Within optB88-vdW, a (110)-oriented Y₂Cu₂Ga surface (space group Cmmm) (11.6 Å film) is found to have a near-Fermi-level density of states (DOS, window half-width ≈ 0.2 eV) of 0.694 states/eV per atom. A V_{In} (q = 0) center (site 1 of 2) in ScInGaN₃ (space group C2) (36-atom cell, from the pure elements) was studied in DFT-r2SCAN, where its formation energy E_f equals 4.98 eV. Mo2C (space group Pbcn) was studied in DFT-HSE06, where its near-Fermi-level density of states (DOS, window half-width ≈ 0.4 eV) equals 0.448 states/eV per atom. Within DFT (LDA), a S_{Se} (q = 0) center (site 3 of 3) in MgZn₇S₅Se₃ (space group P3m1) (48-atom cell) is found to have a computed largest spacing between adjacent energy levels near the Fermi level of 1.562 eV and a computed E_LUMO − E_HOMO of 1.562 eV. Within DFT-PBEsol, a Zr_{Sr} center in Sr₂CaInN (space group P4/mmm) (1 in 16) (remark: doubtful) is found to have a substitution energy E_sub of -1.39 eV. Within DFT-HSE06, a Te_{S} center (next to 2 Be) in MgBe₂S₃ (space group Cc) (1 in 18) is found to have a computed largest spacing between adjacent energy levels near the Fermi level of 3.637 eV and a computed E_LUMO − E_HOMO of 3.637 eV. A Na_{Nb} center (site 1 of 2) in triclinic niobium trisulphide (1 in 8) was studied in r2SCAN+D3(BJ), where its lattice parameter a equals 4.993 angstrom, its cell parameter along the b axis equals 6.867 angstrom, its c-axis length equals 9.083 angstrom, its mean dopant-site bond length (CN = 8) equals 2.728 angstrom and its per-atom volume change ΔV/V_0 equals 1.334 %. Within PBEsol+DMFT, a V_{Pt} (q = 0) center (site 3 of 4) in Ta₂Pt₉Ni (space group P4/mmm) (24-atom cell) is found to have a max. long-lived d moment (PM state) of 0.821 Bohr magnetons and a largest instantaneous d-shell magnetic moment of 1.081 Bohr magnetons. Within DFT (LDA), the (110) surface of CoFe (space group Pm-3m) (7.9 Å film) is found to have a magnetic moment of 2.16 μB/atom. Measurements on Cd0.8Zn0.2Te (alloy, F-43m) find an optical gap of 1.57 eV (300 K, transmission cut-on energy, optical transmission). a (100)-oriented Cd₄ZnTe₅ surface (space group I4̄) (20.2 Å film) was studied in N12-SX, where its computed smallest direct gap equals 1.627 eV. Within SevenNet-0+D3(BJ) (machine-learned potential), LaLu₃O₄Bi₄S₈ (space group I4mm) is found to have a V/N of 21.0 A^3/atom. Within WC, a Lu_{La} center (15-fold site) in La₃Cu (space group Pnma) (1 in 24) is found to have a near-Fermi-level density of states (DOS, window half-width ≈ 0.4 eV) of 1.323 states/eV per atom. Within DFT-r2SCAN, the (11-20) surface of CsPtF6 (space group R-3m) (8.0 Å film) is found to have an average nearest-neighbour interatomic distance of 2.042 angstrom, a separation of the film's two opposite outermost atomic planes of 6.614 angstrom and a smallest interatomic separation of 1.888 angstrom. Within DFT-HSE06, the (001) surface of V10Mo (space group C2/m) (5.6 Å film) (remark: doubtful: it includes the strain energy of another functional's geometry) is found to have a specific surface energy of 3.12 J/m2. Within r2SCAN+rVV10, Re substituting for Si in InSiTe3 (space group P-31m) (16.7% Re) is found to have a total magnetization of the cell of 1 Bohr magnetons and a largest on-site spin moment of 0.526 Bohr magnetons. Within DFT-PBEsol, CaMgTeSO₈ (space group P3m1) (remark: doubtful) is found to have a hole eff. mass (directional harmonic avg.) of 3.508 m_e. A Sb_{Ge} center in Pt₂Ge (space group I4/mmm) (1 in 8) was studied in MACE-MPA-0 (machine-learned potential), where its substitution energy E_sub equals 0.63 eV. Within DFT-PBEsol, a (100)-oriented Hg₃Zn₂Te₅ surface (space group Imm2) (8.9 Å film) is found to have a valence band maximum below the vacuum level of 5.00 eV. A Heᵢ (q = 0) center in Sr₃AuSn₃ (space group P1̄) (28-atom cell) was studied in r2SCAN+D3(BJ), where its near-Fermi-level density of states (DOS, window half-width ≈ 0.4 eV) equals 0.272 states/eV per atom. a (100)-oriented trilithium niobate surface (space group I4/mmm) (4.1 Å film) was studied in r2SCAN+D3(BJ), where its valence band maximum below the vacuum level equals 6.15 eV. Nb₄VN₅ (space group P6̄m2) was studied in r2SCAN+rVV10, where its near-Fermi-level density of states (DOS, window half-width ≈ 0.4 eV) equals 0.148 states/eV per atom. a (101̄0)-oriented AlSnO₃ surface (space group P3̄1m) (8.6 Å film) was studied in DFT-PBEsol, where its specific surface energy equals 1.14 J/m2. A Cd_{Cu} center in Hf₃Cu₂Zn₃ (space group P6̄2m) (1 in 6) was studied in r2SCAN+rVV10, where its substitution energy E_sub equals 1.08 eV. A Nᵢ (q = 0) center in Zr₂MnPt₉ (space group P4/mmm) (24-atom cell) was studied in DFT-r2SCAN, where its near-Fermi-level density of states (DOS, window half-width ≈ 0.4 eV) equals 0.387 states/eV per atom, its spin polarization near the Fermi level equals 0.17 % and its total magnetization of the cell equals 9.112 Bohr magnetons. Within DFT-HSE06, an O_{N} center (site 1 of 4) in In₃Ga₂AlN₆ (space group R3) (16.7% O) is found to have a computed largest spacing between adjacent energy levels near the Fermi level of 1.304 eV and a computed E_LUMO − E_HOMO of 0.000 eV. Within DFT-PBEsol, a thin (100)-oriented layer of Nb₃W₄Mo₄ (about 14 Å thick (on the ordered crystal's own axes), with Al for the outermost W) is found to have a near-Fermi-level density of states (DOS, window half-width ≈ 0.2 eV) of 0.633 states/eV per atom. Within DFT-HSE06, a Sn_{In} center in MgAuIn (space group F4̄3m) (1 in 16) (remark: doubtful) is found to have a substitution energy E_sub of -0.20 eV. A thin (001)-oriented layer of SrMg₆La₅ (about 8 Å thick ({110} on the underlying cubic axes), with Lu for the outermost La) was studied in WC, where its work function equals 3.45 eV. Within DFT (LDA), Rh₅Cu₂ (space group Immm) is found to have a near-Fermi-level density of states (DOS, window half-width ≈ 0.4 eV) of 1.301 states/eV per atom. Within HSE12, In8Sn3 (space group C2/m) is found to have a computed E_gap of 0.00 eV. An As_{Al} (q = 0) center (next to 6 As) in Al₂PAs (space group R3̄m) (32-atom cell, from the pure elements) was studied in PBEsol+D3(BJ) (remark: doubtful: it includes the strain energy of another functional's geometry), where its formation energy E_f equals 0.70 eV. a (100)-oriented CsAgS₃ surface (space group C2/c) (11.2 Å film) was studied in SCAN+rVV10 (remark: doubtful: it includes the strain energy of another functional's geometry), where its specific surface energy equals 0.58 J/m2.